First-principles data

r2SCAN+D3(BJ) gives GeSiC₂ (space group #187) (+1% axial strain along [112̄0] at fixed cross-section) a lowest q = 0 optical phonon frequency ν_opt (minus sign if imaginary) of 40.95 1/cm.
PET-OMAD-S (machine-learned potential) predicts that NbGaO₄ (space group #30) has a lowest q = 0 optical phonon frequency ν_opt (minus sign if imaginary) of 113.4 1/cm, a κl,avg (300 K) of 4.662 W m⁻¹ K⁻¹ and a κl,avg (300 K, no isotope scattering) of 4.670 W m⁻¹ K⁻¹.
PET-MAD-S 1.6 (machine-learned potential) predicts that Sc3AuZn3Si2 (space group P-62m) has a lowest q = 0 optical phonon frequency ν_opt (minus sign if imaginary) of 103.3 1/cm.
MACE-MPA-0 (machine-learned potential) gives Mg6HfO8 (space group Fm-3m) a lowest q = 0 optical phonon frequency ν_opt (minus sign if imaginary) of 122.7 1/cm.
PET-MAD-S 1.6 (machine-learned potential) gives SnPb₂SSe₂ (space group #164) ((101̄0) plane strained biaxially by +2%, remaining dimensions unchanged) a lowest q = 0 optical phonon frequency ν_opt (minus sign if imaginary) of -33.46 1/cm.
r2SCAN+D3(BJ) predicts that YLaK₂O₄ (space group #10) ([010], [001] shear strain component = +3.38%) has a lowest q = 0 optical phonon frequency ν_opt (minus sign if imaginary) of 86.99 1/cm, an average high-frequency dielectric constant of 3.426 and a long-wavelength index of refraction (isotropic average) of 1.851.
GGA-PBEsol predicts that Cu₂AgAl (space group #99) has a lowest q = 0 optical phonon frequency ν_opt (minus sign if imaginary) of 116.4 1/cm, a ρab (phonon-limited, 300 K) of 5.476 μΩ·cm, a phonon-limited electrical resistivity ρc at room temperature of 6.122 μΩ·cm, an EPC constant λ of 0.305 and an average distance an electron travels between collisions at room temperature of 15.22 nm.
PET-MAD-S 1.6 (machine-learned potential) gives Al₂In₄PSb₅ (space group #156) a lowest q = 0 optical phonon frequency ν_opt (minus sign if imaginary) of 24.36 1/cm.
GGA-PBEsol predicts that GaTaP (space group #129) has a lowest q = 0 optical phonon frequency ν_opt (minus sign if imaginary) of 94.17 1/cm.
GGA-PBEsol gives HfNb2N3 (space group P-6m2) a lowest q = 0 optical phonon frequency ν_opt (minus sign if imaginary) of 68.75 1/cm, a ρab (phonon-limited, 300 K) of 25.84 μΩ·cm, a phonon-limited electrical resistivity ρc at room temperature of 42.27 μΩ·cm, an EPC constant λ of 0.325 and an average distance an electron travels between collisions at room temperature of 7.592 nm.
HSE predicts that NiRh₂Hf (space group #123) has a lowest q = 0 optical phonon frequency ν_opt (minus sign if imaginary) of 138.2 1/cm.
GGA-PBEsol predicts that Ag₂Pd₅Ni (space group #10) has a lowest q = 0 optical phonon frequency ν_opt (minus sign if imaginary) of 62.77 1/cm.
r²SCAN gives Sn₂NbSr₂BaO₉ (space group #156) a lowest q = 0 optical phonon frequency ν_opt (minus sign if imaginary) of -108.3 1/cm.
HSE gives NiPdCaP₂ (space group #119) (+3.6% axial strain along [001] at fixed cross-section) a lowest q = 0 optical phonon frequency ν_opt (minus sign if imaginary) of 74.73 1/cm.
GGA-PBEsol gives In₂Hg₂Sr (space group #139) (keeping the SrHg₂Al₂ lattice) a lowest q = 0 optical phonon frequency ν_opt (minus sign if imaginary) of 42.44 1/cm.
HSE gives InMn (space group #191) a lowest q = 0 optical phonon frequency ν_opt (minus sign if imaginary) of 51.04 1/cm.
GGA-PBEsol gives Na₃TeF (space group #221) a lowest q = 0 optical phonon frequency ν_opt (minus sign if imaginary) of 108.6 1/cm, an average high-frequency dielectric constant of 4.190, a long-wavelength index of refraction (isotropic average) of 2.047 and a refractive index difference ne − no of 0.000.
PET-OMat-S+D3(BJ) (machine-learned potential) gives ScTi2TaO8 (space group I-4m2) a lowest q = 0 optical phonon frequency ν_opt (minus sign if imaginary) of 105.9 1/cm.
GGA-PBEsol gives InCr₄ (space group #87) a lowest q = 0 optical phonon frequency ν_opt (minus sign if imaginary) of 171.7 1/cm.
LDA gives AlPt₅ (space group #123) a lowest q = 0 optical phonon frequency ν_opt (minus sign if imaginary) of 53.39 1/cm.
GGA-PBEsol predicts that AlPOS₃ (space group #1) has a lowest q = 0 optical phonon frequency ν_opt (minus sign if imaginary) of 91.22 1/cm, an average high-frequency dielectric constant of 4.482 and a long-wavelength index of refraction (isotropic average) of 2.117.
LDA predicts that BiPbCu (space group #216) has a lowest q = 0 optical phonon frequency ν_opt (minus sign if imaginary) of 71.15 1/cm.
MACE-MPA-0 (machine-learned potential) gives wurtzite-kesterite ZnAg₂SiS₄ (uniaxial strain ∥ [001]: -2%) a lowest q = 0 optical phonon frequency ν_opt (minus sign if imaginary) of 29.56 1/cm.
PET-OMat-S (machine-learned potential) predicts that LuSc3GaN5 (space group R3m) has a lowest q = 0 optical phonon frequency ν_opt (minus sign if imaginary) of 74.17 1/cm, a κl,avg (300 K) of 5.505 W m⁻¹ K⁻¹, a κL (⊥ c, 300 K) of 6.764 W m⁻¹ K⁻¹, a c-axis κ_lat at room temperature of 2.987 W m⁻¹ K⁻¹ and a κl,avg (300 K, no isotope scattering) of 5.516 W m⁻¹ K⁻¹.